Calculated properties

| compound | system | functional | remark | Bader charge q of the iron atom [e] | total Bader charge on the ligands [e] | Δz(Fe), outward positive [Å] | bond length from the Fe atom to its nearest bonded surface atom [Å] | remaining back-bond count of the Fe atom to the surface |
|---|---|---|---|---|---|---|---|---|
| Fe(110) with an adatom | added Fe atom (originally bonded to 4 Fe) carrying 2 Cl and 1 PMe3, 1.44 nm² cell | r2SCAN+rVV10 | a ligand lies nearer to the terrace than to the adatom; a state may be metastable | 0.48 | -1.21 | 0.11 | 2.35 | 3 |